DFT results

Crystal & Space group & System & Method & Result \\
\hline
triclinic MgIn$_7$La$_4$Pt$_2$Li$_2$ & P1 & - & DFT (PBEsol) & density of states within about 0.4 eV of the Fermi level 0.630 states/eV per atom \\
Rh$_8$Pt & - & (110) film, slab thickness ca. 11 Å, Miller indices {100} referred to the underlying cubic lattice & DFT (r2SCAN) & density of states within about 0.2 eV of the Fermi level 1.453 states/eV per atom \\
θ-Al$_2$Cu & I4/mcm & cadmium replacing copper (CdCu), dopant: Cd, 25% & M11-L & density of states within about 0.4 eV of the Fermi level 0.299 states/eV per atom \\
trigonal Zr$_3$SSe$_3$Te$_2$ & P3m1 & antimony replacing tellurium (SbTe) (site 1 of 2), 1 of 8 replaced & HSE06+D3(BJ) & density of states within about 0.4 eV of the Fermi level 0.164 states/eV per atom \\